Calculated properties

## ordered Ge0.25Si0.75 (Cm), +1.5% uniaxial strain along [100], other dimensions held
GFN1-xTB (tight binding) results
hole conductivity effective mass (directional harmonic mean): 0.256 m0
energy relative to the unstrained structure: 2.261 meV per atom
longitudinal stress in uniaxial tension (+) or compression (−): 2.097 GPa

## SnZnO2 (R3m)
r2SCAN+rVV10 results
remark: doubtful
hole conductivity effective mass (directional harmonic mean): 1.126 m0

## gold indium oxide (AuInO3) (C2/c), -3% biaxial strain in the (010) plane
PBE results
remark: doubtful
hole conductivity effective mass (directional harmonic mean): 1.165 m0

## InBN2 (Pmm2)
vdW-DF2 results
remark: doubtful
hole conductivity effective mass (directional harmonic mean): 0.401 m0